First-principles data

La2Ir3CoSi4 (space group P-4m2), neutral Si-on-Ir antisite (site 1 of 3), 30-atom cell; r²SCAN+rVV10; D(E) averaged from about 0.4 eV below to about 0.4 eV above E_F 0.424 states/eV per atom
Fe3Pt5Ni2 (space group P2/m); PBEsol; net spin moment 1.2 μB/atom